Calculated properties

We ran r2SCAN on TiMnRhGe [F-43m] and found that its Mn–Ge nearest-neighbor distance is 2.57 Å, its Ti–Mn nearest-neighbor distance is 2.57 Å and its Ti–Rh nearest-neighbor distance is 2.57 Å. We ran r2SCAN+U on CrOF3 [P41] and found that its Cr–O nearest-neighbor distance is 1.52 Å and its Cr–F nearest-neighbor distance is 1.74 Å. When MnPd14Bi [P4/mmm] is calculated with r2SCAN, the nearest-neighbour spacing d(Pd–Pd) is 2.76 Å, the Mn–Pd nearest-neighbor distance is 2.78 Å and the Pd–Bi nearest-neighbor distance is 2.81 Å. We ran r2SCAN on YRu2As2 [I4/mmm] and found that its Ru–As nearest-neighbor distance is 2.42 Å and its Y–As nearest-neighbor distance is 3.21 Å. When Sr3Cu2In3 [C2/m] is calculated with r2SCAN, the nearest-neighbour spacing d(Cu–Cu) is 2.61 Å, the Cu–In nearest-neighbor distance is 2.64 Å, the Sr–Cu nearest-neighbor distance is 2.98 Å and the Sr–In nearest-neighbor distance is 3.44 Å. We ran r2SCAN+rVV10 on GdI3 [R-3] and found that its Gd–I nearest-neighbor distance is 3.05 Å. We ran r2SCAN on Ca8CuIn2 [C2/m] and found that its Ca–Cu nearest-neighbor distance is 3.07 Å and its Ca–In nearest-neighbor distance is 3.21 Å. When NaCd2AlF8 [Cmmm] is calculated with r2SCAN, the Al–F nearest-neighbor distance is 1.80 Å, the Na–F nearest-neighbor distance is 2.12 Å and the Cd–F nearest-neighbor distance is 2.18 Å. We ran r2SCAN on Sc2Ti3Ge4 [P21/c] and found that its Ti–Ge nearest-neighbor distance is 2.55 Å and its Sc–Ge nearest-neighbor distance is 2.74 Å. We ran r2SCAN on La2Ni4PdP3 [P-4m2] and found that its Ni–P nearest-neighbor distance is 2.26 Å, its Ni–Pd nearest-neighbor distance is 2.43 Å and its La–Ni nearest-neighbor distance is 3.07 Å. We ran r2SCAN+rVV10 on CsAgCdTe2 [I-4m2] and found that its Ag–Te nearest-neighbor distance is 2.89 Å, its Cd–Te nearest-neighbor distance is 2.89 Å and its Cs–Te nearest-neighbor distance is 3.90 Å. We ran r2SCAN on IrZn4 [I4/m] and found that its nearest-neighbour spacing d(Zn–Zn) is 2.63 Å and its Ir–Zn nearest-neighbor distance is 2.66 Å. When Cs3Ge2I4Cl3 [Imm2] is calculated with r2SCAN+rVV10, the Ge–Cl nearest-neighbor distance is 2.66 Å, the Ge–I nearest-neighbor distance is 2.83 Å, the Cs–Cl nearest-neighbor distance is 3.67 Å and the Cs–I nearest-neighbor distance is 3.77 Å. When Sr6Ni2Ag [Immm] is calculated with r2SCAN, the nearest-neighbour spacing d(Ni–Ni) is 2.27 Å, the Sr–Ni nearest-neighbor distance is 3.03 Å and the Sr–Ag nearest-neighbor distance is 3.17 Å. We ran r2SCAN on V2Fe2Au [P4/mbm] and found that its V–Fe nearest-neighbor distance is 2.46 Å and its Fe–Au nearest-neighbor distance is 2.72 Å. When Sr2Pd12Ge7 [P-6] is calculated with r2SCAN, the Pd–Ge nearest-neighbor distance is 2.42 Å and the Sr–Ge nearest-neighbor distance is 3.18 Å. When LiNiIrF6 [P42nm] is calculated with r2SCAN+U, the Li–F nearest-neighbor distance is 1.99 Å, the Ni–F nearest-neighbor distance is 2.00 Å and the Ir–F nearest-neighbor distance is 2.01 Å. When FeRuRh2 [P4/mmm] is calculated with r2SCAN, the Fe–Rh nearest-neighbor distance is 2.62 Å and the Ru–Rh nearest-neighbor distance is 2.68 Å. When ZrRhSn [P-62m] is calculated with r2SCAN, the Rh–Sn nearest-neighbor distance is 2.68 Å and the Zr–Rh nearest-neighbor distance is 2.90 Å. When CoPt3 [Imm2] is calculated with r2SCAN, the Co–Pt nearest-neighbor distance is 2.68 Å. When NiPt [Cmmm] is calculated with r2SCAN, the nearest-neighbour spacing d(Ni–Ni) is 2.45 Å, the nearest-neighbour spacing d(Pt–Pt) is 2.60 Å and the Ni–Pt nearest-neighbor distance is 2.65 Å. When LuMo6Se8 [R-3] is calculated with r2SCAN, the Mo–Se nearest-neighbor distance is 2.52 Å and the Lu–Se nearest-neighbor distance is 2.75 Å. We ran r2SCAN on NbRuPd [Cmcm] and found that its nearest-neighbour spacing d(Pd–Pd) is 2.68 Å and its Nb–Ru nearest-neighbor distance is 2.69 Å. When MoGa5 [R-3c] is calculated with r2SCAN, the Mo–Ga nearest-neighbor distance is 2.66 Å and the nearest-neighbour spacing d(Ga–Ga) is 2.70 Å. We ran r2SCAN on Ca2SiO4 [C2/c] and found that its Si–O nearest-neighbor distance is 1.63 Å and its Ca–O nearest-neighbor distance is 2.24 Å. When Tl2TiI2Br4 [I4/mmm] is calculated with r2SCAN+rVV10, the Ti–Br nearest-neighbor distance is 2.48 Å, the Ti–I nearest-neighbor distance is 2.78 Å and the Tl–I nearest-neighbor distance is 3.62 Å. We ran r2SCAN+rVV10 on C8H4F4N2O4 [C2/c] and found that its C–H nearest-neighbor distance is 1.09 Å, its O–N nearest-neighbor distance is 1.22 Å, its C–F nearest-neighbor distance is 1.33 Å and its nearest-neighbour spacing d(C–C) is 1.38 Å. We ran r2SCAN on Gd3Mg3Hg2Zn [P-62m] and found that its Mg–Zn nearest-neighbor distance is 2.80 Å, its Mg–Hg nearest-neighbor distance is 3.03 Å and its Gd–Hg nearest-neighbor distance is 3.14 Å. When Cs2NpAt6 [Fm-3m] is calculated with r2SCAN+rVV10, the Np–At nearest-neighbor distance is 3.08 Å and the Cs–At nearest-neighbor distance is 4.27 Å. We ran r2SCAN on Y5ZrIr6 [Immm] and found that its Zr–Ir nearest-neighbor distance is 2.84 Å and its Y–Ir nearest-neighbor distance is 2.90 Å. When NaAgSr2Cl6 [R3] is calculated with r2SCAN+rVV10, the Ag–Cl nearest-neighbor distance is 2.69 Å, the Na–Cl nearest-neighbor distance is 2.71 Å and the Sr–Cl nearest-neighbor distance is 2.86 Å. We ran r2SCAN+rVV10 on C12H8P8 [P-1] and found that its C–H nearest-neighbor distance is 1.08 Å, its nearest-neighbour spacing d(C–C) is 1.39 Å, its C–P nearest-neighbor distance is 1.82 Å and its nearest-neighbour spacing d(P–P) is 2.22 Å.